Relaxed structures from a DFT study of Si2H6 adsorbed on bare bixbyite In2O3(111)

They can include metastable forms and reference structures, such as a clean host or a free molecule. Learned potentials proposed many of the starting structures, and made any amorphous part.

A slab (H6In48O72Si2), relaxed in r2SCAN+rVV10 with the first 40 atoms held:
128
Lattice="14.3236 0 0 -7.1618 12.4046 0 0 0 29" pbc="T T F"
O -0.072 6.263 5
O 1.769 9.211 5
O -1.705 9.331 5
O 3.417 6.011 5.369
O -3.668 6.436 5.37
O 0.243 12.359 5.369
O 10.505 0.03 5.508
O 8.788 2.981 5.468
O 1.933 3.287 5.507
O 5.347 3.3 5.468
O 7.343 6.12 5.468
O 9.039 9.083 5.508
In -0.003 8.268 5.784
In 6.966 1.944 5.857
In 9.152 5.06 5.857
In 5.36 5.396 5.857
In -1.804 5.543 5.966
In 3.259 8.071 5.965
In -1.462 11.191 5.966
In 10.611 2.016 6.104
In 3.6 2.203 6.105
In 1.517 5.307 6.093
In 7.268 8.181 6.105
In -3.327 8.433 6.094
In 1.802 11.065 6.093
In 0.326 2.225 6.333
In -5.4 11.005 6.333
In 5.066 11.575 6.333
O 1.904 0.682 6.372
O 12.775 1.308 6.37
O 6.798 10.41 6.373
O 5.116 0.781 6.595
O 11.085 4.04 6.595
O 5.277 7.579 6.595
O -0.346 4.232 6.854
O 3.665 9.989 6.854
O -3.326 10.585 6.854
O 1.596 7.308 7.069
O -1.633 7.364 7.07
O 0.03 10.133 7.069
O 7.208 2.21 7.949
O 5.446 5.044 7.95
O 8.81 5.167 7.95
O 10.526 1.812 8.241
O 3.46 2.387 8.228
O 7.496 8.198 8.228
O 1.919 4.868 8.376
O -3.91 8.295 8.367
O 1.977 11.647 8.361
O 0.275 1.964 8.485
O -5.593 11.137 8.465
O 5.287 11.678 8.471
In 5.603 7.105 8.735
In 2.041 0.827 8.806
In 5.34 1.292 8.75
In 10.534 3.98 8.758
In 6.86 10.212 8.781
In 12.555 1.318 8.935
In -0.009 4.123 8.982
In 7.153 4.144 8.959
In -3.573 10.336 8.97
In 3.572 10.364 8.988
In 1.739 6.925 9.124
In -2.044 7.443 9.122
In 0.312 10.455 9.124
In 8.7 1.159 9.161
In 3.781 4.279 9.186
In 8.981 6.973 9.186
O -0.306 6.275 9.488
O 1.904 9.007 9.515
O 5.184 9.021 9.52
O -1.57 9.534 9.47
O -1.933 3.355 9.625
O -3.267 12.382 9.575
O 6.802 0.059 9.682
O 10.867 5.868 9.712
O 3.802 6.449 9.704
O 5.5 3.119 9.979
O 8.848 3.26 9.959
O 7.094 6.078 9.979
O 7.112 10.546 10.848
O 1.623 0.919 10.854
O 12.607 0.83 11.029
O 0.33 4.035 11.109
O -3.834 10.098 11.09
O 3.595 10.691 11.131
O 8.987 0.75 11.254
O 3.22 4.218 11.345
O 9.219 7.496 11.326
O 0.368 10.291 11.525
In -0.318 6.062 11.628
O 1.552 6.986 11.6
O -1.903 7.601 11.562
In -1.75 9.678 11.605
In 2.119 9.142 11.674
In 5.384 9.495 11.688
In 7.054 0.101 11.82
In 10.726 6.066 11.845
In 3.693 6.23 11.834
In -3.828 12.246 11.838
In -1.553 2.974 11.879
In 1.784 2.729 11.983
In 8.632 9.481 11.961
In 0.029 0.006 12.077
In 8.907 2.918 12.056
In 5.15 3.206 12.083
In 7.348 6.316 12.08
In 10.863 0.225 12.191
O 3.871 8.203 12.402
O -1.877 11.6 12.429
O 6.951 2.162 12.474
O 10.854 2.402 12.499
O -1.918 5.016 12.464
O 8.96 5.004 12.484
O 5.524 5.28 12.469
O 3.641 1.832 12.578
O 6.934 8.307 12.55
O 0.043 1.976 12.931
O -5.473 11.35 12.916
O 5.613 11.181 13.139
H 2.213 9.793 13.834
H 3.055 12.207 13.777
Si 5.266 10.835 14.719
Si 3.149 9.8 15.021
H 6.295 9.903 15.255
H 3.233 8.379 15.456
H 5.264 12.073 15.535
H 2.373 10.543 16.052

A slab (H6In48O72Si2), relaxed in r2SCAN+rVV10 with the first 40 atoms held:
128
Lattice="14.3236 0 0 -7.1618 12.4046 0 0 0 29" pbc="T T F"
O -0.072 6.263 5
O 1.769 9.211 5
O -1.705 9.331 5
O 3.417 6.011 5.369
O -3.668 6.436 5.37
O 0.243 12.359 5.369
O 10.505 0.03 5.508
O 8.788 2.981 5.468
O 1.933 3.287 5.507
O 5.347 3.3 5.468
O 7.343 6.12 5.468
O 9.039 9.083 5.508
In -0.003 8.268 5.784
In 6.966 1.944 5.857
In 9.152 5.06 5.857
In 5.36 5.396 5.857
In -1.804 5.543 5.966
In 3.259 8.071 5.965
In -1.462 11.191 5.966
In 10.611 2.016 6.104
In 3.6 2.203 6.105
In 1.517 5.307 6.093
In 7.268 8.181 6.105
In -3.327 8.433 6.094
In 1.802 11.065 6.093
In 0.326 2.225 6.333
In -5.4 11.005 6.333
In 5.066 11.575 6.333
O 1.904 0.682 6.372
O 12.775 1.308 6.37
O 6.798 10.41 6.373
O 5.116 0.781 6.595
O 11.085 4.04 6.595
O 5.277 7.579 6.595
O -0.346 4.232 6.854
O 3.665 9.989 6.854
O -3.326 10.585 6.854
O 1.596 7.308 7.069
O -1.633 7.364 7.07
O 0.03 10.133 7.069
O 7.221 2.195 7.957
O 5.457 5.051 7.956
O 8.805 5.152 7.957
O 10.517 1.813 8.233
O 3.471 2.384 8.234
O 7.49 8.203 8.234
O 1.93 4.868 8.365
O -3.912 8.297 8.371
O 1.978 11.643 8.37
O 0.309 1.988 8.467
O -5.597 11.14 8.47
O 5.281 11.679 8.468
In 2.044 0.827 8.834
In 5.348 1.289 8.754
In 12.582 1.359 8.821
In 10.525 3.988 8.752
In 5.602 7.126 8.754
In 6.851 10.218 8.828
In -0.001 4.137 8.974
In 7.161 4.133 8.972
In -3.582 10.335 8.976
In 3.578 10.335 8.973
In 1.733 6.908 9.122
In -2.046 7.438 9.121
In 0.306 10.454 9.118
In 8.716 1.142 9.191
In 3.795 4.283 9.182
In 8.97 6.979 9.19
O -0.317 6.275 9.497
O 1.877 8.997 9.477
O -1.569 9.529 9.486
O -1.937 3.399 9.57
O 5.182 9.031 9.579
O -3.255 12.377 9.582
O 6.827 0.062 9.713
O 10.844 5.884 9.708
O 3.803 6.458 9.707
O 5.521 3.111 9.982
O 8.867 3.216 9.987
O 7.101 6.07 9.987
O 1.622 0.914 10.887
O 12.725 0.961 10.875
O 7.127 10.542 10.879
O 0.337 4.025 11.092
O -3.84 10.088 11.099
O 3.495 10.682 11.096
O 9.04 0.686 11.349
O 3.248 4.223 11.321
O 9.198 7.489 11.35
In -0.321 6.032 11.646
O 1.553 6.958 11.552
O -1.903 7.579 11.597
In 2.093 9.094 11.612
In -1.764 9.661 11.621
O 0.361 10.26 11.58
In 7.051 0.083 11.842
In -1.537 2.961 11.824
In 10.711 6.067 11.837
In 3.702 6.246 11.838
In 5.355 9.607 11.856
In -3.837 12.241 11.854
In 11.058 0.194 11.98
In 1.812 2.743 11.984
In 8.62 9.484 11.983
In 8.956 2.872 12.088
In 5.17 3.208 12.081
In 7.348 6.325 12.088
In -0.002 0.001 12.152
O -1.963 4.965 12.418
O 3.816 8.234 12.44
O -1.881 11.585 12.443
O 6.976 2.145 12.48
O 8.964 4.968 12.478
O 5.527 5.287 12.479
O 3.67 1.83 12.573
O 10.898 2.251 12.58
O 6.916 8.317 12.582
O -5.464 11.349 12.948
O 5.392 11.467 12.949
O 0.057 2.019 12.959
H 2.09 3.975 13.984
H 0.22 5.425 13.966
Si 0.944 4.442 14.842
H 12.599 2.669 14.869
Si -0.438 2.71 15.6
H 0.295 1.429 15.651
H 1.589 5.264 15.9
H -0.755 3.098 17.008

A slab (H6In48O72Si2), relaxed in r2SCAN+rVV10 with the first 40 atoms held:
128
Lattice="14.3236 0 0 -7.1618 12.4046 0 0 0 29" pbc="T T F"
O -0.072 6.263 5
O 1.769 9.211 5
O -1.705 9.331 5
O 3.417 6.011 5.369
O -3.668 6.436 5.37
O 0.243 12.359 5.369
O 10.505 0.03 5.508
O 8.788 2.981 5.468
O 1.933 3.287 5.507
O 5.347 3.3 5.468
O 7.343 6.12 5.468
O 9.039 9.083 5.508
In -0.003 8.268 5.784
In 6.966 1.944 5.857
In 9.152 5.06 5.857
In 5.36 5.396 5.857
In -1.804 5.543 5.966
In 3.259 8.071 5.965
In -1.462 11.191 5.966
In 10.611 2.016 6.104
In 3.6 2.203 6.105
In 1.517 5.307 6.093
In 7.268 8.181 6.105
In -3.327 8.433 6.094
In 1.802 11.065 6.093
In 0.326 2.225 6.333
In -5.4 11.005 6.333
In 5.066 11.575 6.333
O 1.904 0.682 6.372
O 12.775 1.308 6.37
O 6.798 10.41 6.373
O 5.116 0.781 6.595
O 11.085 4.04 6.595
O 5.277 7.579 6.595
O -0.346 4.232 6.854
O 3.665 9.989 6.854
O -3.326 10.585 6.854
O 1.596 7.308 7.069
O -1.633 7.364 7.07
O 0.03 10.133 7.069
O 7.216 2.201 7.956
O 5.454 5.05 7.957
O 8.807 5.156 7.957
O 10.518 1.815 8.233
O 3.469 2.385 8.234
O 7.49 8.201 8.233
O 1.928 4.868 8.371
O -3.915 8.296 8.369
O 1.976 11.642 8.365
O 0.307 1.987 8.469
O -5.597 11.139 8.468
O 5.28 11.679 8.467
In 2.044 0.824 8.829
In 5.347 1.289 8.755
In 12.58 1.357 8.835
In 10.528 3.988 8.754
In 5.602 7.122 8.752
In 6.851 10.217 8.821
In -0.003 4.135 8.976
In 7.159 4.135 8.972
In -3.582 10.336 8.974
In 3.574 10.335 8.974
In 1.738 6.913 9.12
In -2.049 7.443 9.119
In 0.308 10.452 9.122
In 8.713 1.145 9.182
In 3.789 4.279 9.19
In 8.972 6.977 9.191
O -0.311 6.282 9.486
O 1.881 8.993 9.497
O -1.573 9.532 9.478
O -1.935 3.397 9.582
O 5.182 9.028 9.57
O -3.256 12.377 9.579
O 6.824 0.065 9.707
O 10.851 5.881 9.712
O 3.801 6.45 9.709
O 5.511 3.114 9.987
O 8.864 3.226 9.982
O 7.1 6.071 9.987
O 1.626 0.901 10.879
O 12.716 0.948 10.888
O 7.124 10.541 10.875
O 0.34 4.035 11.098
O -3.841 10.091 11.096
O 3.503 10.685 11.092
O 9.038 0.702 11.321
O 9.204 7.486 11.349
O 3.233 4.222 11.351
In -0.327 6.047 11.621
O 1.545 6.967 11.597
O -1.909 7.588 11.579
In 2.095 9.111 11.645
In -1.765 9.67 11.613
O 0.355 10.27 11.554
In 7.058 0.083 11.838
In 10.721 6.065 11.842
In 3.708 6.243 11.838
In 5.361 9.593 11.824
In -1.526 2.962 11.854
In -3.84 12.239 11.857
In 11.037 0.198 11.986
In 1.795 2.723 11.983
In 8.622 9.48 11.979
In 8.955 2.874 12.081
In 5.167 3.202 12.089
In 7.354 6.32 12.088
In 7.157 12.403 12.152
O -1.936 4.983 12.443
O 3.838 8.223 12.418
O -1.882 11.592 12.44
O 6.976 2.144 12.479
O 8.973 4.969 12.48
O 5.534 5.28 12.478
O 3.659 1.831 12.583
O 10.899 2.265 12.572
O 6.92 8.313 12.578
O 0.061 1.998 12.949
O -5.47 11.34 12.949
O 5.381 11.444 12.958
H 2.368 9.908 13.973
H 2.697 12.251 13.994
H 5.719 9.582 14.875
Si 2.861 11.022 14.851
Si 5.053 10.684 15.602
H 5.806 11.955 15.642
H 1.829 11.176 15.91
H 4.88 10.226 17.015

A slab (H6In48O72Si2), relaxed in r2SCAN+rVV10 with the first 40 atoms held:
128
Lattice="14.3236 0 0 -7.1618 12.4046 0 0 0 29" pbc="T T F"
O -0.072 6.263 5
O 1.769 9.211 5
O -1.705 9.331 5
O 3.417 6.011 5.369
O -3.668 6.436 5.37
O 0.243 12.359 5.369
O 10.505 0.03 5.508
O 8.788 2.981 5.468
O 1.933 3.287 5.507
O 5.347 3.3 5.468
O 7.343 6.12 5.468
O 9.039 9.083 5.508
In -0.003 8.268 5.784
In 6.966 1.944 5.857
In 9.152 5.06 5.857
In 5.36 5.396 5.857
In -1.804 5.543 5.966
In 3.259 8.071 5.965
In -1.462 11.191 5.966
In 10.611 2.016 6.104
In 3.6 2.203 6.105
In 1.517 5.307 6.093
In 7.268 8.181 6.105
In -3.327 8.433 6.094
In 1.802 11.065 6.093
In 0.326 2.225 6.333
In -5.4 11.005 6.333
In 5.066 11.575 6.333
O 1.904 0.682 6.372
O 12.775 1.308 6.37
O 6.798 10.41 6.373
O 5.116 0.781 6.595
O 11.085 4.04 6.595
O 5.277 7.579 6.595
O -0.346 4.232 6.854
O 3.665 9.989 6.854
O -3.326 10.585 6.854
O 1.596 7.308 7.069
O -1.633 7.364 7.07
O 0.03 10.133 7.069
O 7.222 2.208 7.959
O 5.446 5.044 7.967
O 8.804 5.151 7.964
O 10.517 1.813 8.241
O 3.473 2.383 8.244
O 7.485 8.21 8.251
O 1.929 4.871 8.387
O -3.912 8.295 8.394
O 1.976 11.639 8.397
O 0.309 1.982 8.49
O -5.596 11.133 8.495
O 5.279 11.673 8.485
In 5.365 1.304 8.732
In 5.597 7.108 8.741
In 2.055 0.826 8.773
In 12.576 1.367 8.784
In 10.533 3.988 8.753
In 6.85 10.223 8.793
In -0.003 4.144 8.978
In 7.157 4.138 8.98
In -3.574 10.321 8.966
In 3.568 10.334 8.971
In 1.746 6.92 9.116
In -2.043 7.428 9.117
In 0.29 10.456 9.119
In 8.695 1.156 9.168
In 3.792 4.283 9.198
In 8.972 6.955 9.174
O -0.3 6.287 9.522
O 1.886 9.011 9.535
O -1.588 9.529 9.538
O -3.237 12.371 9.547
O -1.931 3.376 9.609
O 5.197 9.033 9.588
O 6.808 0.059 9.726
O 10.864 5.871 9.726
O 3.802 6.469 9.743
O 5.516 3.108 10.004
O 8.868 3.23 10
O 7.089 6.072 10.002
O 1.678 0.853 10.881
O 12.695 0.911 10.869
O 7.099 10.586 10.941
O 0.339 4.014 11.116
O -3.9 10.177 11.155
O 3.585 10.682 11.164
O 9.008 0.707 11.308
O 9.2 7.46 11.326
O 3.243 4.209 11.361
O 1.552 6.957 11.646
O -1.929 7.575 11.635
O 0.363 10.28 11.633
In -0.321 6.045 11.658
In 2.07 9.092 11.673
In -1.756 9.642 11.673
In -3.696 12.319 11.706
In 5.351 9.475 11.753
In 7.049 0.082 11.86
In 10.969 0.241 11.871
In -1.536 2.976 11.851
In 10.732 6.051 11.86
In 3.683 6.238 11.874
In 8.616 9.407 11.887
In 0 0.067 11.977
In 1.809 2.736 11.986
In 8.939 2.89 12.098
In 5.183 3.218 12.104
In 7.35 6.288 12.1
O 6.974 2.137 12.514
O -1.925 4.964 12.477
O 8.983 4.972 12.519
O 5.52 5.296 12.518
O 3.814 8.242 12.488
O -1.889 11.574 12.483
O 3.661 1.825 12.596
O 10.9 2.228 12.588
O 6.934 8.326 12.592
O 0.065 1.942 12.927
O -5.532 11.33 13.109
O 5.413 11.498 13.109
Si -5.246 11.336 14.742
Si 4.943 11.44 14.698
H 3.452 11.595 14.702
H 2.599 0.182 15.143
H -4.379 10.167 15.061
H 5.281 10.129 15.299
H 12.69 0.147 15.479
H 7.805 11.188 15.489

A slab (H6In48O72Si2), relaxed in r2SCAN+rVV10 with the first 40 atoms held:
128
Lattice="14.3236 0 0 -7.1618 12.4046 0 0 0 29" pbc="T T F"
O -0.072 6.263 5
O 1.769 9.211 5
O -1.705 9.331 5
O 3.417 6.011 5.369
O -3.668 6.436 5.37
O 0.243 12.359 5.369
O 10.505 0.03 5.508
O 8.788 2.981 5.468
O 1.933 3.287 5.507
O 5.347 3.3 5.468
O 7.343 6.12 5.468
O 9.039 9.083 5.508
In -0.003 8.268 5.784
In 6.966 1.944 5.857
In 9.152 5.06 5.857
In 5.36 5.396 5.857
In -1.804 5.543 5.966
In 3.259 8.071 5.965
In -1.462 11.191 5.966
In 10.611 2.016 6.104
In 3.6 2.203 6.105
In 1.517 5.307 6.093
In 7.268 8.181 6.105
In -3.327 8.433 6.094
In 1.802 11.065 6.093
In 0.326 2.225 6.333
In -5.4 11.005 6.333
In 5.066 11.575 6.333
O 1.904 0.682 6.372
O 12.775 1.308 6.37
O 6.798 10.41 6.373
O 5.116 0.781 6.595
O 11.085 4.04 6.595
O 5.277 7.579 6.595
O -0.346 4.232 6.854
O 3.665 9.989 6.854
O -3.326 10.585 6.854
O 1.596 7.308 7.069
O -1.633 7.364 7.07
O 0.03 10.133 7.069
O 7.217 2.196 7.959
O 5.453 5.047 7.955
O 8.805 5.15 7.957
O 10.518 1.814 8.234
O 3.47 2.383 8.235
O 7.488 8.203 8.233
O 1.931 4.865 8.369
O -3.913 8.297 8.369
O 1.977 11.646 8.369
O 0.308 1.987 8.469
O -5.597 11.137 8.469
O 5.281 11.68 8.468
In 2.044 0.823 8.831
In 5.347 1.288 8.755
In 12.581 1.36 8.831
In 10.528 3.987 8.754
In 5.602 7.124 8.752
In 6.85 10.217 8.831
In -0.003 4.134 8.974
In 7.157 4.132 8.972
In -3.581 10.335 8.977
In 3.579 10.338 8.973
In 1.737 6.909 9.12
In -2.048 7.443 9.123
In 0.305 10.457 9.117
In 8.716 1.144 9.192
In 3.791 4.279 9.189
In 8.969 6.977 9.185
O -0.315 6.272 9.474
O 1.876 9 9.475
O -1.568 9.537 9.487
O -1.936 3.401 9.582
O 5.179 9.029 9.58
O -3.253 12.376 9.582
O 6.83 0.065 9.715
O 10.844 5.88 9.711
O 3.807 6.452 9.707
O 5.511 3.113 9.988
O 8.864 3.216 9.988
O 7.094 6.066 9.984
O 1.626 0.902 10.882
O 12.722 0.961 10.882
O 7.126 10.54 10.882
O 0.335 4.036 11.099
O -3.838 10.085 11.1
O 3.494 10.685 11.095
O 3.232 4.225 11.35
O 9.187 7.488 11.329
O 9.041 0.69 11.354
O 1.558 6.96 11.534
In -0.324 6.042 11.613
O -1.899 7.576 11.552
In 2.092 9.098 11.609
In -1.767 9.662 11.627
O 0.358 10.259 11.592
In 7.051 0.086 11.843
In 10.704 6.069 11.839
In 3.708 6.253 11.834
In -1.528 2.963 11.853
In 5.355 9.607 11.857
In -3.84 12.239 11.856
In 11.058 0.197 11.985
In 1.796 2.726 11.982
In 8.62 9.478 11.98
In 8.954 2.872 12.089
In 5.162 3.207 12.088
In 7.347 6.325 12.083
In 14.32 0 12.166
O -1.952 4.983 12.447
O 3.813 8.238 12.445
O -1.883 11.594 12.442
O 6.972 2.147 12.483
O 8.961 4.967 12.48
O 5.526 5.288 12.48
O 3.658 1.833 12.585
O 10.898 2.258 12.588
O 6.914 8.314 12.587
O 0.063 2.009 12.954
O -5.462 11.338 12.952
O 5.387 11.463 12.952
H 0.086 6.319 13.939
H -3.743 7.271 13.909
H -2.15 9.06 14.158
Si -2.634 7.787 14.773
Si -0.891 6.253 15.076
H -1.358 4.871 15.292
H -3.253 8.123 16.078
H -0.122 6.727 16.257

A slab (H6In48O72Si2), relaxed in r2SCAN+rVV10 with the first 40 atoms held:
128
Lattice="14.3236 0 0 -7.1618 12.4046 0 0 0 29" pbc="T T F"
O -0.072 6.263 5
O 1.769 9.211 5
O -1.705 9.331 5
O 3.417 6.011 5.369
O -3.668 6.436 5.37
O 0.243 12.359 5.369
O 10.505 0.03 5.508
O 8.788 2.981 5.468
O 1.933 3.287 5.507
O 5.347 3.3 5.468
O 7.343 6.12 5.468
O 9.039 9.083 5.508
In -0.003 8.268 5.784
In 6.966 1.944 5.857
In 9.152 5.06 5.857
In 5.36 5.396 5.857
In -1.804 5.543 5.966
In 3.259 8.071 5.965
In -1.462 11.191 5.966
In 10.611 2.016 6.104
In 3.6 2.203 6.105
In 1.517 5.307 6.093
In 7.268 8.181 6.105
In -3.327 8.433 6.094
In 1.802 11.065 6.093
In 0.326 2.225 6.333
In -5.4 11.005 6.333
In 5.066 11.575 6.333
O 1.904 0.682 6.372
O 12.775 1.308 6.37
O 6.798 10.41 6.373
O 5.116 0.781 6.595
O 11.085 4.04 6.595
O 5.277 7.579 6.595
O -0.346 4.232 6.854
O 3.665 9.989 6.854
O -3.326 10.585 6.854
O 1.596 7.308 7.069
O -1.633 7.364 7.07
O 0.03 10.133 7.069
O 7.217 2.197 7.958
O 5.453 5.052 7.958
O 8.802 5.152 7.955
O 10.518 1.813 8.233
O 3.472 2.384 8.234
O 7.488 8.202 8.235
O 1.933 4.864 8.367
O -3.915 8.295 8.369
O 1.976 11.643 8.37
O 0.308 1.986 8.467
O -5.596 11.138 8.469
O 5.28 11.679 8.469
In 2.046 0.824 8.824
In 5.351 1.289 8.757
In 12.581 1.36 8.831
In 10.527 3.985 8.752
In 5.601 7.125 8.755
In 6.85 10.217 8.83
In -0.001 4.132 8.972
In 7.159 4.134 8.972
In -3.581 10.333 8.975
In 3.577 10.336 8.975
In 1.738 6.907 9.116
In -2.049 7.442 9.122
In 0.304 10.458 9.121
In 8.717 1.144 9.192
In 3.791 4.28 9.191
In 8.97 6.976 9.189
O -0.308 6.273 9.472
O 1.876 8.993 9.48
O -1.571 9.539 9.482
O -1.935 3.4 9.579
O 5.18 9.03 9.58
O -3.253 12.376 9.578
O 6.831 0.07 9.723
O 10.841 5.876 9.706
O 3.801 6.454 9.714
O 5.51 3.117 9.986
O 8.865 3.219 9.986
O 7.1 6.07 9.988
O 1.628 0.908 10.875
O 12.725 0.96 10.881
O 7.129 10.54 10.88
O 0.342 4.033 11.094
O -3.835 10.088 11.099
O 3.491 10.683 11.097
O 9.054 0.696 11.346
O 9.201 7.488 11.35
O 3.236 4.227 11.354
O -1.918 7.566 11.521
In -0.332 6.039 11.607
O 1.541 6.961 11.581
In 2.087 9.099 11.614
In -1.766 9.654 11.624
O 0.353 10.264 11.566
In 10.72 6.061 11.834
In 3.707 6.253 11.843
In -3.844 12.245 11.835
In 7.076 0.085 11.855
In -1.521 2.962 11.857
In 5.355 9.607 11.855
In 11.062 0.197 11.985
In 1.8 2.727 11.984
In 8.623 9.481 11.982
In 8.964 2.876 12.087
In 5.169 3.21 12.086
In 7.354 6.326 12.088
In 14.32 0.001 12.162
O -1.936 4.981 12.445
O 3.812 8.239 12.443
O -1.889 11.606 12.438
O 6.98 2.159 12.473
O 8.975 4.971 12.48
O 5.531 5.291 12.481
O 3.664 1.833 12.587
O 10.904 2.259 12.586
O 6.916 8.316 12.584
O -5.46 11.347 12.948
O 0.069 2.005 12.951
O 5.389 11.461 12.95
H -1.416 9.171 13.921
H 0.301 12 14.176
H -3.471 10.286 14.505
H 5.467 0.821 14.841
Si -2.072 10.056 14.951
Si -0.859 12.044 15.137
H -2.082 9.229 16.187
H -0.225 12.189 16.475

A slab (H6In48O72Si2), relaxed in r2SCAN+rVV10 with the first 40 atoms held:
128
Lattice="14.3236 0 0 -7.1618 12.4046 0 0 0 29" pbc="T T F"
O -0.072 6.263 5
O 1.769 9.211 5
O -1.705 9.331 5
O 3.417 6.011 5.369
O -3.668 6.436 5.37
O 0.243 12.359 5.369
O 10.505 0.03 5.508
O 8.788 2.981 5.468
O 1.933 3.287 5.507
O 5.347 3.3 5.468
O 7.343 6.12 5.468
O 9.039 9.083 5.508
In -0.003 8.268 5.784
In 6.966 1.944 5.857
In 9.152 5.06 5.857
In 5.36 5.396 5.857
In -1.804 5.543 5.966
In 3.259 8.071 5.965
In -1.462 11.191 5.966
In 10.611 2.016 6.104
In 3.6 2.203 6.105
In 1.517 5.307 6.093
In 7.268 8.181 6.105
In -3.327 8.433 6.094
In 1.802 11.065 6.093
In 0.326 2.225 6.333
In -5.4 11.005 6.333
In 5.066 11.575 6.333
O 1.904 0.682 6.372
O 12.775 1.308 6.37
O 6.798 10.41 6.373
O 5.116 0.781 6.595
O 11.085 4.04 6.595
O 5.277 7.579 6.595
O -0.346 4.232 6.854
O 3.665 9.989 6.854
O -3.326 10.585 6.854
O 1.596 7.308 7.069
O -1.633 7.364 7.07
O 0.03 10.133 7.069
O 7.218 2.2 7.964
O 5.46 5.042 7.959
O 8.804 5.161 7.967
O 3.471 2.386 8.242
O 7.487 8.2 8.244
O 10.527 1.813 8.251
O 1.927 4.868 8.397
O -3.91 8.294 8.387
O 1.975 11.641 8.394
O 0.304 1.992 8.485
O -5.602 11.14 8.491
O 5.275 11.68 8.495
In 10.517 3.998 8.741
In 5.606 7.102 8.732
In 2.055 0.825 8.785
In 5.346 1.284 8.753
In 12.587 1.356 8.794
In 6.847 10.207 8.772
In 0.002 4.143 8.971
In 7.164 4.133 8.98
In -3.574 10.331 8.978
In 3.56 10.335 8.966
In 1.746 6.921 9.119
In -2.045 7.428 9.117
In 0.289 10.456 9.117
In 8.697 1.153 9.174
In 3.812 4.291 9.168
In 8.973 6.975 9.198
O -0.304 6.26 9.535
O 1.881 9.011 9.538
O 5.167 9.018 9.546
O -1.57 9.517 9.522
O -1.94 3.383 9.589
O -3.275 12.384 9.61
O 6.811 0.056 9.726
O 10.861 5.873 9.743
O 3.806 6.475 9.726
O 5.522 3.105 10
O 8.873 3.225 10.002
O 7.093 6.069 10.003
O 1.6 0.95 10.869
O 12.777 0.959 10.942
O 7.059 10.52 10.88
O -3.857 10.099 11.116
O 0.294 3.953 11.165
O 3.599 10.689 11.154
O 9.019 0.703 11.326
O 3.266 4.245 11.309
O 9.183 7.487 11.361
O 1.557 6.946 11.633
O -1.915 7.576 11.644
O 0.36 10.283 11.635
In -0.325 6.06 11.673
In 2.064 9.1 11.672
In 5.352 9.44 11.704
In -1.769 9.656 11.658
In -1.634 3.028 11.754
In 7.033 0.08 11.86
In 10.997 0.234 11.887
In 1.883 2.778 11.873
In 10.72 6.091 11.873
In 3.705 6.254 11.86
In -3.819 12.241 11.85
In 8.624 9.464 11.985
In -7.107 12.365 11.978
In 8.929 2.89 12.099
In 5.191 3.213 12.098
In 7.354 6.302 12.103
O 6.973 2.134 12.519
O -1.934 4.976 12.488
O 8.986 4.971 12.518
O 5.522 5.292 12.514
O 3.803 8.249 12.483
O -1.903 11.585 12.477
O 3.638 1.846 12.589
O 10.902 2.232 12.593
O 6.909 8.316 12.594
O -5.515 11.371 12.927
O 0.089 1.959 13.11
O 5.412 11.523 13.108
Si 0.267 2.365 14.708
H 1.138 3.583 14.742
Si 5.246 11.25 14.735
H 3.791 11.129 15.033
H 5.939 10.001 15.123
H -1.043 2.704 15.312
H 0.94 1.289 15.468
H 5.786 12.393 15.51
